Crystal; Functional; Remark; Distance to the closest Ge atom at the energetically most favorable site [Å]; Perpendicular height over the clean surface's highest atom, in the most favorable site [Å]; Bader partial charge at the energetically preferred site [e]; Absolute Hirshfeld spin moment of the adatom at its most stable site [Bohr magnetons]
In/H/Ge(100)-(2×1) (single In adatom, one H per dimer atom); r2SCAN+rVV10; may depend on the cell and k-mesh; 3.04; -0.51; 0.56; 0.00